First-principles data

With rev-vdW-DF2, we obtain for an ordered monolayer of the carboxylic acid C7HF5O2 (R-COOH → RCOO* + ½ H2, R = pentafluorophenyl) on bare Au(111) surface (3.92 molecules/nm², 2 per cell) (remark: this kind of calculation missed its lab check; such changes were mostly too negative; without the herringbone reconstruction) a WF shift vs. uncoated substrate of 0.87 eV.

Calculations on a Ga atom (bonded to 4 O; 3.43 Å from the defect) at an O vacancy holding one H (charge +1; as H on metal; the missing O was bonded to 2 In and 2 Ga; nearest metals Ga at 1.9 Å, Ga at 2.4 Å, In at 2.4 Å, In at 2.8 Å and In at 3.4 Å) in amorphous InGaZnO_x (In/Ga/Zn molar ratio 2/3/1) with LAK on r2SCAN geometries (remark: such values missed their lab check; a learned potential made the glass) yield a NQCC C_Q for Ga-71 of 11.7 MHz.

With B3LYP-D4/C-PCM with 12 explicit outer waters, we obtain for the aqueous [ScBr(H$_{2}$O)$_{5}$]²⁺ ion (octahedral, spin multiplicity 1) (remark: a species may have a lower form) a mean distance from scandium to the coordinated bromine atoms of 2.655 Å, an average scandium–water bond length of 2.132 Å, a number of hydrogen bonds donated to outer-sphere water molecules of 10 and a count of accepted hydrogen bonds from outer-sphere water of 3.

Calculations on regular In–O bond, near-interface, Al$_{2}$O$_{3}$ on In$_{0.5}$Ga$_{0.5}$As(001) with cation termination (0.5 Å into the amorphous Al2O3 from interface 1, the upper cation-terminated (001) face of In0.5Ga0.5As against Al2O3, total charge 0, reaction: among the atoms of In-O + H2, a step that breaks As-In, As-In, Ga-O, In-O and H-H and forms In-O, In-O, Ga-H and O-H) with r2SCAN+rVV10 (remark: one path at one site in one model; a more direct path may be much lower; not checked against measurements) yield an apparent reaction barrier measured from the isolated neutral site and gaseous H$_{2}$ of 0.96 eV.

With rev-vdW-DF2, we obtain for the reaction N2O* → N2* + O* on Mo(110) precovered with 2.7 CH2CHCH2 per nm² (1.12 nm² cell) a breaking N-O bond distance at the TS of 1.60 Å, a ν$_{imag}$ of the transition state (magnitude, slab frozen) of 91 cm⁻¹, a total net Bader charge of the adsorbed species in the TS geometry of -1.74 e and a ZPVE correction to the forward barrier height of -0.01 eV.

With LAK ΔSCF on r2SCAN geometries, we obtain for a Ga atom (with a share of the trapped electrons; neighbours O at 1.90, 1.90 and 1.97 Å; nearest metal In at 2.71 Å; 1.44 Å from the defect) at an O vacancy with one H 2.1 Å away (charge -1; as H on metal; the missing O was bonded to 1 In and 2 Ga; the metals nearest to the vacant site are Ga at 1.4 Å, In at 1.7 Å, Ga at 2.5 Å, Ga at 3.4 Å and Ga at 3.4 Å) in amorphous indium-gallium oxide (1:1 In:Ga) (remark: not checked against measurements; a learned potential made the glass; the structure isn't a minimum in HSE06; metals trap two of the electrons, and in HSE06 such forms are almost never as stable as charge +1; without the cell's charged background, about 0.2 eV higher per unit of positive charge) a gallium 2p core-level binding energy minus its mean value in the film without defects of -0.49 eV.

Calculations on a gain peak (mostly the Si-H stretch of SiH bonded to three Si) in the infrared difference spectrum (after less before, reacting groups only, field normal to the surface, 20 cm-1 line width) of the step Si-H* + MoOCl4 → Si-MoOCl3* + HCl on H-terminated Si(100)-(2×1) (one H per dimer atom) (1.2 nm² supercell) with r2SCAN+rVV10 (remark: not checked against measurements; the product may have lower forms) yield a height-matched single-line IR intensity gained per simulation cell of 1.5 km/mol.

Calculations on O vacancy in the vicinity of the a-SiO$_{2}$/a-Al$_{2}$O$_{3}$ interface (0.5 Å into the a-SiO$_{2}$ from interface 1) with HISS (remark: one site in one model; includes a wider rearrangement of the stack; the same calculation in HSE06 missed its lab check) yield an E$_{t}$ − E$_{v}$ (+2/0), a-Al$_{2}$O$_{3}$ of 3.17 eV.

With ωB97M-V//ωB97X-D3(BJ), we obtain for the gas-phase dissociation Te(NH2)(NHtBu)⁻ → Te(NHtBu) + NH2⁻ (remark: not checked against measurements) an energy of dissociation at 0 K of 1.80 eV.

Calculations on BH$_{2}$ on F-precovered Rh(111) (11.9 F/nm²) (1.01 nm² surface supercell) with rev-vdW-DF2 (remark: this method missed its lab check on clean surfaces) yield a formation energy ΔE$_{f}$ with respect to gaseous BH$_{3}$ and H$_{2}$ of -1.07 eV and an E$_{ads}$ − E$_{ads}$(clean surface), positive if weaker of 1.22 eV.

With LAK on r2SCAN geometries, we obtain for an In atom (bonded to 5 O; to 6 O without the defect; 2.55 Å from the defect) at an O vacancy (charge +2; the missing O was bonded to 3 In and 1 Zn; nearest metals In at 2.2 Å, Zn at 2.2 Å, In at 2.5 Å, In at 2.5 Å and Zn at 3.2 Å) in amorphous indium-zinc oxide (1:2 In:Zn) (remark: such values missed their lab check, which had only other elements; a learned potential made the glass; includes a lasting rearrangement of the glass; the sign means little, as η is near 1) a ¹¹⁵In nuclear quadrupole coupling constant (C_Q) of 264 MHz.

With r2SCAN meta-GGA, we obtain for an O atom (bonded to 1 In, 1 Ga and 2 Zn; 3.50 Å from the defect) at an O vacancy with one H 3.9 Å away (charge -1; as H on metal; the missing O was bonded to 1 Ga and 3 Zn; the metals nearest to the vacant site are Ga at 1.6 Å, Zn at 1.6 Å, Ga at 2.0 Å, Ga at 3.2 Å and Ga at 3.3 Å) in amorphous In-Ga-Zn oxide (In:Ga:Zn = 1:3:2) (remark: such values missed their lab check; a learned potential made the glass; it may ionize in a larger cell; metals trap two of the electrons, and in HSE06 such forms are almost never as stable as charge +1) a C_Q(¹⁷O) of -1.34 MHz and a quadrupole asymmetry parameter η of 0.85.